Simulation summary

At the HSE06 level, a substitutional As impurity neighboring an interstitial N atom in diamond cubic silicon (charge +1, spin 1/2, about C1 symmetry, nucleus: Si with 4 Si at 2.37 to 2.46 Å, 3.3 Å from the atom with the most spin) (remark: this charge is never the stable one; the isotropic part lacks core polarization) shows an isotropic ²⁹Si hyperfine coupling a of -105 MHz and an axial ²⁹Si hyperfine coupling b (A∥ = a + 2b) of -4.26 MHz.